First-principles data

bare In<sub>0.5</sub>Ga<sub>0.5</sub>As(110) surface, As atom (bonded to 3 H, and to Ga of the surface) of intact adsorbed AsH3, coverage 0.69 per nm² by PBEsol ΔSCF on r2SCAN+rVV10 geometries (remark: its lab check passed, but had no case like this; the alloy is an ordered stand-in) => core-level As 3d5/2 binding-energy shift (relative to the substrate's own line) 2.26 eV
bare Ge(100) in the p(2×2) buckled-dimer reconstruction, As atom (bonded to 3 H, and to Ge of the surface) of intact adsorbed AsH3, coverage 0.78 per nm² by HSE06 ΔSCF on r2SCAN+rVV10 geometries (remark: not checked against measurements; at best metastable, as a reacted form is lower) => core-level As 3d5/2 binding-energy shift (relative to As bonded to 3 H in gaseous AsH3) -0.67 eV
bare GaAs(110) surface, surface As atom (bonded to 3 Ga and As; 0.2 Å below the adsorbate-free surface's top heavy atom) beside reacted N2O (split into N2 (with no bond to the surface) and O (on Ga)), coverage 0.74 per nm² by PBEsol ΔSCF on r2SCAN+rVV10 geometries (remark: its lab check passed, but had no case like this; other products may be lower) => core-level As 3d5/2 binding-energy shift (relative to the substrate's own line) 0.46 eV
bare InAs(110) surface, surface As atom (bonded to H and 3 In; 0.4 Å below the adsorbate-free surface's top heavy atom) beside the adsorbed product of the step MeOH → OMe* + H* (MeOH dissociates at a bond to H), coverage 0.64 per nm² by PBEsol ΔSCF on r2SCAN+rVV10 geometries (remark: its lab check passed, but had no case like this; the product may have lower forms) => core-level As 3d5/2 binding-energy shift (relative to the substrate's own line) 0.54 eV